Simulation summary

diamond-cubic germanium (space group Fd3̄m), (Al_{Ge}–N_{Ge}) defect complex, at the measured lattice, charge -1, spin 1/2, about Cs symmetry, nucleus: Ge with 4 Ge at 2.45 Å, 6.2 Å from the atom with the most spin, mean of 2 alike | PBEsol on HSE06 geometries (remark: this charge is never the stable one) | spin-up minus spin-down electron count in the atom's Voronoi cell 0.019 electrons
6-atom cobalt cluster supported on β-Si₃N₄(101̄0) bearing 4.5 NH₂ and 4.5 NH per square nanometre, lowest form found, unreacted with the surface | PBEsol (remark: the same calculation in r2SCAN+rVV10 missed its lab check; an atom lies within the surface) | E_f/atom, referenced to the bulk metal 2.08 eV | binding energy per atom relative to free atoms (positive = bound) 3.74 eV | splitting energy into 4-atom + 2-atom adsorbed clusters 3.85 eV | splitting energy into 3-atom + 3-atom adsorbed clusters 3.21 eV
tetragonal germanium oxide, Tc_{Ge} center, net spin 1 μB at charge +2 and 2 μB at charge +1 | HISS (remark: such barriers missed their lab check, and real ones can be far lower) | classical barrier for hole capture at charge state +1 (configuration-coordinate diagram) 0.01 eV | Marcus-theory energy barrier to hole capture, initial charge +1 0.01 eV
HfSiO₄ glass, reaction Si-O + H2S → Si-SH + H-O of one molecule with one Si-O bond, at one 1.62 Å bond picked as typical, with the attacked Si bonded to 4 O, and the leaving O to 2 Si at an angle of 138° to the bond, before the molecule comes | r²SCAN+rVV10 (remark: a learned potential made the glass) | q_Bader(attacked Si) 3.26 e | Bader charge q(O) of the leaving atom -1.63 e
monoclinic zirconium oxide, Ni_{Zr} center, charge +1, spin 1/2, about C1 symmetry, nucleus: Zr with 7 O at 2.03 to 2.47 Å, 2.47 Å from the atom with the most spin | HSE06 (remark: hardly checked against measurements for such a metal; a lower, rearranged state exists; the isotropic part is numerically unsure by about 3 MHz; the isotropic part lacks core polarization) | a_iso(⁹¹Zr) 6.49 MHz
SiH(CH₃)₃* → Si(CH₃)₃* + H* on Ru(0001) with 1.3 hfac ligands per nm² preadsorbed, 1.59 nm² cell, hfac: hexafluoroacetylacetonate | harmonic transition-state theory on optB88-vdW//rev-vdW-DF2 (remark: the same calculation in rev-vdW-DF2 missed its lab check on clean surfaces' barriers; any barrier to entering the layer is left out; no saddle was found on the path; may be too fast, as any rise to the separated fragments isn't counted) | log10 of the reactive sticking probability at 300 °C, assuming no blocking by the layer 0.0
SiH₂I(ads) → SiH₂(ads) + I(ads) on CoSi₂(110) with mixed Co/Si termination | harmonic transition-state theory on RPBE//rev-vdW-DF2 | log10(k1/s⁻¹), forward step, T = 200 °C 11.2 | log10(k1/s⁻¹), forward step, T = 300 °C 11.4 | log10(k1/s⁻¹), forward step, T = 400 °C 11.6 | base-10 logarithm of the per-site reverse rate constant in s⁻¹ at 300 °C and unit coverages 9.6
α-cristobalite SiO₂(101) slab with 4.9 single Si–OH groups per square nanometer of surface, reaction O-Y(C5H5)2* + H2O → O-Y(C5H5)(OH)* + CpH (co-reactant's ligand exchange; following O-H* + YCp3 → O-Y(C5H5)2* + CpH; the grafted Y is bonded to one O and one OH of the surface), 1.63 nm² cell | transition-state theory on RPBE//r²SCAN+rVV10 (remark: r2SCAN+rVV10 missed its lab check on barriers) | lg(r/s⁻¹) per vacant site for reaction from the gas phase at 200 °C and 1 Torr 0.4 | lg(r/s⁻¹) per vacant site for reaction from the gas phase at 300 °C and 1 Torr 0.7 | lg(r/s⁻¹) per vacant site for reaction from the gas phase at 400 °C and 1 Torr 0.9 | base-10 logarithm of the forward reaction rate constant (s⁻¹) from the adsorbed complex at 100 °C 0.4 | base-10 logarithm of the forward reaction rate constant (s⁻¹) from the adsorbed complex at 200 °C 2.7 | base-10 logarithm of the forward reaction rate constant (s⁻¹) from the adsorbed complex at 300 °C 4.2